DFT results

According to r2SCAN+rVV10, the reaction CCTBA → CO* + C11H10Co2O5* (dissociative adsorption) on clean Pt(111) (A = 1.07 nm² per surface cell) (remark: its electronic state is in doubt) has a difference in zero-point energy between the transition state and the adsorbed state of -0.01 eV, a ZPE(TS) − ZPE(separated reactants) of -0.05 eV, a ZPE shift of the initial-state adsorption energy (before reaction) of -0.04 eV and a ZPE(product) − ZPE(separated reactants) of -0.04 eV.
According to r2SCAN+rVV10, the ligand transfer F* + SiF2Cl2 → Cl* + SiF3Cl, which hands Cl to a top Si atom (originally bonded to 3 O and 1 F) on low-cristobalite SiO$_{2}$(101) with 4.9 F per nm² (surface area of 1.63 nm² per cell) has a ZPVE correction to the activation barrier from the adsorbed state of -0.01 eV, a ΔZPE of the transition state relative to the separated reactants of 0.00 eV, a zero-point energy change upon adsorption prior to reaction of 0.01 eV and a ZPE correction to the reaction energy (separated reactants → separated products) of 0.00 eV.
At the r2SCAN+rVV10 level, the reaction PH2C(CH3)3(g) → PHC(CH3)3* + H* (dissociative adsorption; PHC(CH3)3 goes to the In atom and H to the Sb atom) at two bonded surface atoms (bare In and bare Sb) on bare InSb(110) surface (A = 1.80 nm² per surface cell) shows a difference in zero-point energy between the transition state and the adsorbed state of -0.13 eV, a ZPE(TS) − ZPE(separated reactants) of -0.11 eV, a ZPE shift of the initial-state adsorption energy (before reaction) of 0.02 eV and a ZPE(product) − ZPE(separated reactants) of -0.06 eV.
At the r2SCAN+rVV10 level, the reaction AlCl3 → AlCl2* + Cl* (dissociative adsorption) on bare p(2×2)-reconstructed Si(100) with tilted dimers (in-plane supercell area of 1.18 nm²) (remark: the saddle may be that of another motion) shows a ZPE(TS) − ZPE(adsorbed reactants) of -0.01 eV and a ΔZPE (separated reactants → transition state) of 0.03 eV.
According to r2SCAN+rVV10, the etch step (*Ge)SiCl3 → *GeCl + SiCl2(g) (SiCl2 leaving) on Ge(111) with a single hydrogen atom chemisorbed on each first-layer germanium atom (simulation cell of 1.25 nm²) (remark: the saddle covers only part of the step) has a zero-point contribution to the activation barrier of -0.04 eV.
According to r2SCAN+rVV10, the reaction O-Hf(C5H5)(NMe2)2* + H2O → O-Hf(C5H5)(NMe2)(OH)* + HNMe2 (co-reactant's ligand exchange; following O-H* + HfCp(NMe2)3 → O-Hf(C5H5)(NMe2)2* + HNMe2; the grafted Hf is bonded to one O and one OH of the surface) on a-HfO$_{2}$ with 6.7 OH/nm² (A = 1.19 nm² per surface cell) (remark: one patch of a glass that a learned potential made) has a difference in zero-point energy between the transition state and the adsorbed state of -0.03 eV, a ZPE(TS) − ZPE(separated reactants) of 0.06 eV, a ZPE shift of the initial-state adsorption energy (before reaction) of 0.10 eV and a ZPE correction to the reaction energy, separated reactants → separated products of 0.08 eV.
At the r2SCAN+rVV10 level, the reaction BH3 → BH2* + H* (dissociative adsorption) on clean Co(0001) (A = 0.84 nm² per surface cell) shows a difference in zero-point energy between the transition state and the adsorbed state of -0.09 eV, a ZPE(TS) − ZPE(separated reactants) of -0.04 eV, a ZPE shift of the initial-state adsorption energy (before reaction) of 0.06 eV and a ZPE(product) − ZPE(separated reactants) of -0.01 eV.
At the r2SCAN+rVV10 level, the reaction N2H4(g) + Cl* → N2H3* + HCl(g) (exchange with a surface group; the molecule's H atom bonds to the surface group's Cl atom, and the rest of the molecule stays on the surface) at a surface Ga atom on GaN(0001) with H background coverage around the reaction site (0.75 ML H coverage, H on an adjacent Ga, 1.05 nm² surface cell) (remark: the saddle covers only part of the step) shows a difference in zero-point energy between the transition state and the adsorbed state of -0.01 eV and a ZPE(TS) − ZPE(separated reactants) of 0.09 eV.
According to r2SCAN+rVV10, the reaction O-AlEt2* + O3 → O-AlEt(CH2CH2-OOOH)* (oxidant's insertion; following O-H* + AlEt3 → O-AlEt2* + C2H6; the grafted Al is bonded to one O and one OH of the surface) on hydroxylated alpha-Al$_{2}$O$_{3}$ (0001) surface with 15.3 bridging OH groups per square nanometre (A = 1.37 nm² per surface cell) (remark: its electronic state is in doubt) has a difference in zero-point energy between the transition state and the adsorbed state of -0.13 eV and a ZPE shift of the initial-state adsorption energy (before reaction) of 0.02 eV.
At the r2SCAN+rVV10 level, the reaction H2O → OH* + H* (dissociative adsorption) on clean Ti(0001) (A = 1.19 nm² per surface cell) (remark: r2SCAN+rVV10's magnetism here may be an artefact) shows a difference in zero-point energy between the transition state and the adsorbed state of -0.11 eV, a ZPE(TS) − ZPE(separated reactants) of -0.05 eV, a ZPE shift of the initial-state adsorption energy (before reaction) of 0.07 eV and a ZPE(product) − ZPE(separated reactants) of -0.02 eV.
At the r2SCAN+rVV10 level, the etch step *TaCl2 + *Cl → TaCl3(g) (the Ta is an adatom, and takes Cl from the terrace) on Ta(110) with 3.3 Cl per nm² on its terrace (1.23 nm² cell) (remark: other bonds change too) shows a ZPVE correction to the reaction barrier of -0.02 eV and a ZPE(separated products) − ZPE(reactants) of -0.04 eV.
At the r2SCAN+rVV10 level, the reaction C2H5* → H* + C2H4(g) (β-hydride elimination; the group's β H atom goes to a surface Sb atom that is three or more bonds from its site) at two bonded surface atoms (Ga-C2H5 and bare Sb) on otherwise clean GaSb(110) (1.58 nm² cell) shows a ZPE correction to E$_{a}$ of -0.20 eV and a ΔE$_{ZPE}$ of the reaction, with the products at infinite separation of -0.19 eV.
According to r2SCAN+rVV10, the reaction O-H* + SnMe(NMe2)3 → O-SnMe(NMe2)2* + HNMe2 (first ligand exchange) on hydroxylated In$_{2}$O$_{3}$ (bixbyite) (111), 3.4 bridging OH/nm^2 (A = 1.78 nm² per surface cell) (remark: the saddle may be that of another motion) has a zero-point contribution to the activation energy from an intermediate of 0.00 eV and a ZPE(TS) − ZPE(separated reactants) of 0.03 eV.
At the r2SCAN+rVV10 level, the etch step (*N)2(*NH)Si(OCH3) + H2O(g) → (*N)2(*NH)Si(OH) + CH3OH(g) (H2O replacing OCH3) on β-Si$_{3}$N$_{4}$(0001) with a mixed termination of 6.0 NH$_{2}$ nm⁻² and 6.0 NH nm⁻² (simulation cell of 1.50 nm²) shows a change in zero-point energy from the adsorbed reactant to the transition state of -0.07 eV, a ΔZPE (separated reactants → TS) of 0.02 eV, a zero-point energy term in the adsorption energy of the pre-reaction complex of 0.09 eV and a ZPE correction to the reaction energy (separated reactants → separated products) of 0.06 eV.
According to r2SCAN+rVV10, the ligand transfer F* + SiHCl(CH3)2 → Cl* + SiHF(CH3)2, which hands Cl to a top Ca atom (originally bonded to 7 F) on CaF$_{2}$ (111) surface (surface area of 1.52 nm² per cell) has a ZPVE correction to the activation barrier from the adsorbed state of 0.02 eV, a ΔZPE of the transition state relative to the separated reactants of 0.04 eV, a zero-point energy change upon adsorption prior to reaction of 0.02 eV and a ZPE correction to the reaction energy (separated reactants → separated products) of 0.01 eV.
At the r2SCAN+rVV10 level, the etch step *TiF + *O + HF(g) + HF(g) → *TiF-F + *O-H + HF(g), where F is shared with Ti (HF splitting its H-F bond over TiF and O, with a second HF as the proton's relay) on fluorinated TiO$_{2}$(101) (anatase) bearing 5.2 terminal F/nm² and 5.2 bridging F/nm² (at a site with one Ti that starts bonded to O at 1.86, O at 1.93, O at 1.93, O at 1.96, O at 2.00 and F at 1.98 Å, 1.16 nm² cell) shows a change in zero-point energy from the adsorbed reactant to the transition state of -0.08 eV, a ΔZPE (separated reactants → TS) of 0.06 eV, a zero-point energy correction to the co-adsorption energy of the two reactant molecules of 0.14 eV and a ZPE correction to the reaction energy (separated reactants → separated products) of 0.15 eV.
According to r2SCAN+rVV10, the reaction Si3H8(g) + H* → SiH3* + Si2H6(g) (exchange with a surface group; the two bonds swap partners) at a surface Sn atom next to Ge on Ge(001)-(2×1):H (A = 2.56 nm² per surface cell) has a difference in zero-point energy between the transition state and the adsorbed state of -0.01 eV, a ZPE(TS) − ZPE(separated reactants) of 0.03 eV, a ZPE shift of the initial-state adsorption energy (before reaction) of 0.04 eV and a ZPE correction to the reaction energy, separated reactants → separated products of 0.02 eV.
At the r2SCAN+rVV10 level, the reaction NH3(g) → NH2* + H* (dissociative adsorption; NH2 goes to the In atom and H to the N atom) at two top atoms that face each other across a trough (bare In and bare N) on bare InN(10$\bar{1}$0) surface (A = 1.61 nm² per surface cell) shows a difference in zero-point energy between the transition state and the adsorbed state of -0.14 eV, a ZPE(TS) − ZPE(separated reactants) of -0.04 eV, a ZPE shift of the initial-state adsorption energy (before reaction) of 0.10 eV and a ZPE(product) − ZPE(separated reactants) of 0.05 eV.
At the r2SCAN+rVV10 level, the reaction Ga(C2H5)3(g) → Ga(C2H5)2* + C2H5* (dissociative adsorption; Ga(C2H5)2 goes to the N atom and C2H5 to the Al atom) at two bonded surface atoms (bare Al and bare N) on clean (11$\bar{2}$0) surface of AlN (in-plane supercell area of 1.07 nm²) shows a ZPE(TS) − ZPE(adsorbed reactants) of -0.05 eV, a ΔZPE (separated reactants → transition state) of -0.01 eV, a ZPE(adsorbed pre-reaction complex) − ZPE(separated reactants) of 0.04 eV and a ZPVE correction to the reaction energy from separated reactants to the product of 0.00 eV.
According to r2SCAN+rVV10, the reaction Sb(CH3)3(g) → Sb(CH3)2* + CH3* (dissociative adsorption; Sb(CH3)2 goes to the P atom and CH3 to the In atom) at two bonded surface atoms (bare In and bare P) on clean InP(110) (1.47 nm² cell) has a ZPE(TS) − ZPE(adsorbed reactants) of -0.05 eV, a ΔZPE (separated reactants → transition state) of -0.02 eV, a ZPE(adsorbed pre-reaction complex) − ZPE(separated reactants) of 0.04 eV and a ZPVE correction to the reaction energy from separated reactants to the product of 0.00 eV.
According to r2SCAN+rVV10, the reaction C(CH3)3* → H* + CH2C(CH3)2(g) (β-hydride elimination; the group's β H atom goes to a surface Sb atom that is bonded to its site) at two bonded surface atoms (Al-C(CH3)3 and bare Sb) on otherwise clean (110)-oriented AlSb surface (A = 1.61 nm² per surface cell) has a ZPE correction to E$_{a}$ of -0.21 eV and a ΔE$_{ZPE}$ of the reaction, with the products at infinite separation of -0.17 eV.
According to r2SCAN+rVV10, the etch step CH3Cl(g) → CH3 (on 1 As) + Cl (on 1 In) (CH3Cl breaking its C-Cl bond) on bare (110)-oriented In$_{0.5}$Ga$_{0.5}$As substrate (simulation cell of 1.46 nm²) (remark: the alloy is an ordered stand-in) has a change in zero-point energy from the adsorbed reactant to the transition state of -0.04 eV, a ΔZPE (separated reactants → TS) of -0.01 eV, a zero-point energy term in the adsorption energy of the pre-reaction complex of 0.03 eV and a ZPE correction to ΔE$_{rxn}$ (product relative to separated reactants) of 0.01 eV.
According to r2SCAN+rVV10, the reaction H2O → OH* + H* (dissociative adsorption) on bare GaAs(110) facet (A = 1.35 nm² per surface cell) has a difference in zero-point energy between the transition state and the adsorbed state of -0.19 eV, a ZPE(TS) − ZPE(separated reactants) of -0.09 eV, a ZPE shift of the initial-state adsorption energy (before reaction) of 0.10 eV and a ZPE(product) − ZPE(separated reactants) of -0.03 eV.
At the r2SCAN+rVV10 level, the ligand transfer F* + BFCl2 → Cl* + BF2Cl, which hands Cl to a top Zn atom (originally bonded to 4 F and 1 O) on fluorinated wurtzite ZnO(10-10), with 11.9 F per nm² (1.34 nm² cell) (remark: the surface is metastable, as it has a lower form) shows a ZPVE correction to the activation barrier from the adsorbed state of -0.02 eV, a ΔZPE of the transition state relative to the separated reactants of 0.03 eV, a zero-point energy change upon adsorption prior to reaction of 0.04 eV and a ZPE correction to the reaction energy (separated reactants → separated products) of 0.02 eV.
At the r2SCAN+rVV10 level, the reaction Ga (adatom) + As (top layer) → Ga (top layer) + As (adatom) (an adatom's exchange into the top layer) on clean Si(001)-2×1, with its top layer of As (2.36 nm² cell) shows a ZPE correction to E$_{a}$ of -0.01 eV and a zero-point vibrational energy (ZPVE) correction to the reaction energy of 0.00 eV.
At the r2SCAN+rVV10 level, the reaction O-H* + SiH3(NiPr2) → O-SiH3* + HNiPr2 (first ligand exchange) on O-terminated TiN(111) (O in all next-layer N positions) with H on one O in three (A = 0.93 nm² per surface cell) shows a difference in zero-point energy between the transition state and the adsorbed state of 0.07 eV, a ZPE(TS) − ZPE(separated reactants) of 0.07 eV, a ZPE shift of the initial-state adsorption energy (before reaction) of 0.00 eV and a ZPE correction to the reaction energy, separated reactants → separated products of 0.03 eV.
According to r2SCAN+rVV10, the ligand transfer Cl* + Sn(acac)2 → acac* + SnCl(acac), which hands acac to a top La atom (originally bonded to 8 Cl) on LaCl$_{3}$ (10$\bar{1}$0) surface (surface area of 1.96 nm² per cell) has a zero-point correction to the activation barrier (from an intermediate) of 0.00 eV, a ΔZPE of the transition state relative to the separated reactants of -0.01 eV, a zero-point energy change upon adsorption prior to reaction of -0.01 eV and a ZPE correction to the reaction energy (separated reactants → separated products) of -0.01 eV.
At the r2SCAN+rVV10 level, the reaction O-H* + TaCl5 → O-TaCl4* + HCl (first ligand exchange) on hydroxylated monoclinic ZrO$_{2}$($\bar{1}$11) surface with a bridging OH density of 4.5 nm⁻² (A = 1.33 nm² per surface cell) (remark: a more strongly bound state lies off this path; the saddle covers only part of the step) shows a difference in zero-point energy between the transition state and the adsorbed state of -0.05 eV.
According to r2SCAN+rVV10, the reaction AsH2C(CH3)3(g) → AsHC(CH3)3* + H* (dissociative adsorption; AsHC(CH3)3 goes to the Ga atom and H to the P atom) at two bonded surface atoms (bare Ga and bare P) on clean (110) surface of GaP (in-plane supercell area of 1.25 nm²) has a ZPE(TS) − ZPE(adsorbed reactants) of -0.10 eV, a ΔZPE (separated reactants → transition state) of -0.08 eV, a ZPE(adsorbed pre-reaction complex) − ZPE(separated reactants) of 0.02 eV and a ZPVE correction to the reaction energy from separated reactants to the product of 0.02 eV.
According to r2SCAN+rVV10, the reaction InMe3 → InMe2* + Me* (dissociative adsorption) on bare Cu2O(111) (in-plane supercell area of 1.24 nm²) (remark: a more strongly bound state lies off this path; the gas binds more strongly elsewhere, from where a barrier would be higher; the reference surface relaxed to a lower form; the surface rearranged as it relaxed) has a ZPE(TS) − ZPE(adsorbed reactants) of -0.05 eV.